C4H20B4Cl2N2O6 (P-1), [010] axis strained by +2.4%, remaining dimensions unchanged
functional: rVV10
remark: doubtful
hole mass (harmonic mean over directions): 6.098 m_e

C4 F4 S3 (P-1)
functional: rVV10
remark: doubtful
hole mass (harmonic mean over directions): 6.167 m_e

Ir1 K1 S2 (R-3m)
functional: LDA (VWN)
hole mass (harmonic mean over directions): 0.851 m_e

La1 Mo1 N3 (P2_1/m), +2% (001) biaxial strain
functional: r²SCAN
remark: doubtful
hole mass (harmonic mean over directions): 1.085 m_e

Li1 Na2 S4 Sb1 (I-4), at the lattice parameters of Na2LiSbSe4
functional: DFT-LDA
hole mass (harmonic mean over directions): 1.306 m_e

Hf2 S6 Sn1 (P-3m1)
functional: rev-vdW-DF2
hole mass (harmonic mean over directions): 0.779 m_e

orthorhombic AgCNS, [001] axis strained by +2%, remaining dimensions unchanged
functional: GGA-PBEsol
hole mass (harmonic mean over directions): 0.746 m_e
energy relative to the unstrained cell: 0.296 meV/atom
uniaxial stress, positive in tension: 0.413 GPa

Nb3SbO8F4 (Pmm2)
functional: GGA-PBEsol
remark: doubtful
hole mass (harmonic mean over directions): 1.715 m_e

C5H10N2O2 (C2/c)
functional: rVV10
hole mass (harmonic mean over directions): 3.786 m_e

Au1 Ba2 I1 O2 (R-3m)
functional: MGGAC
remark: doubtful
hole mass (harmonic mean over directions): 4.955 m_e

Be2SnGePAs3 (P1), at 0.5 GPa
functional: GLLB-SC
hole mass (harmonic mean over directions): 0.206 m_e

actinium oxide (P-3m1), -3% biaxial (0001) strain at constant perpendicular cell length
functional: OFR2
hole mass (harmonic mean over directions): 1.100 m_e
energy relative to the unstrained cell: 34.81 meV/atom
mean in-plane stress, positive in tension: -10.94 GPa